{"formula": "orthorhombic Sr4CaCl10", "sg": "Immm", "case": "neutral calcium self-interstitial, 30-atom cell, μ_i = μ_i(pure element)", "xc": "vdW-DF-cx", "remark": "doubtful: it includes the strain energy of another functional's geometry", "formation energy [eV]": 2.42}
{"formula": "rhombohedral HfTi4N5", "sg": "R-3m", "case": "neutral nitrogen vacancy defect (site 1 of 3), 40-atom cell, μ_i = μ_i(pure element)", "xc": "r²SCAN", "remark": "doubtful", "formation energy [eV]": 3.23}
{"formula": "cubic Ti2MnCo", "sg": "Fm-3m", "case": "neutral manganese-on-cobalt antisite, 32-atom cell, μ_i = μ_i(pure element)", "xc": "GGA-PBEsol", "formation energy [eV]": 0.24}
{"formula": "Cd6SSe5", "sg": "P3m1", "case": "neutral S-on-Se antisite (site 4 of 5), 36-atom cell, from the pure elements", "xc": "PW91", "remark": "doubtful: it includes the strain energy of another functional's geometry", "formation energy [eV]": -0.03}
{"formula": "rhombohedral BaPtZnGa", "sg": "R3m", "case": "neutral gallium-on-platinum antisite, 32-atom cell, μ_i = μ_i(pure element)", "xc": "r²SCAN", "remark": "doubtful: it includes the strain energy of another functional's geometry", "formation energy [eV]": 1.67}
{"formula": "TaNbP2", "sg": "Cm", "case": "neutral Ta interstitial, 24-atom cell, from the pure elements", "xc": "r²SCAN", "formation energy [eV]": 6.67}
{"formula": "hexagonal Nb3S4", "sg": "P6_3/m", "case": "neutral helium in an interstitial position, supercell of 28 atoms, under sulfur-rich conditions", "xc": "MACE-MPA-0 (machine-learned potential)", "formation energy [eV]": -0.23}
{"formula": "cubic Ta5AuS", "sg": "F-43m", "case": "neutral gold vacancy defect, 28-atom cell, μ_i = μ_i(pure element)", "xc": "PET-OMat-S (machine-learned potential)", "formation energy [eV]": 1.76}
{"formula": "rhombohedral Hf2N2ClBr", "sg": "R3m", "case": "neutral nitrogen vacancy defect (site 2 of 2), 24-atom cell, μ_i = μ_i(pure element)", "xc": "SevenNet-0+D3(BJ) (machine-learned potential)", "formation energy [eV]": 4.09}
{"formula": "tetragonal Cu2GaAlSe4", "sg": "I-4", "case": "neutral gallium vacancy defect, 40-atom cell, μ_i = μ_i(pure element)", "xc": "GGA-PBE", "remark": "doubtful: it includes the strain energy of another functional's geometry", "formation energy [eV]": 2.12}
{"formula": "fluorite-type cobalt disilicide", "sg": "Fm-3m", "case": "neutral silicon vacancy defect, supercell of 24 atoms, under cobalt-rich conditions", "xc": "TPSS", "remark": "doubtful: it includes the strain energy of another functional's geometry", "formation energy [eV]": 2.05}
{"formula": "alpha-Zr", "sg": "P63/mmc", "case": "neutral Zr interstitial, 36-atom cell, from the pure elements", "xc": "GGA-PBEsol", "formation energy [eV]": 3.20}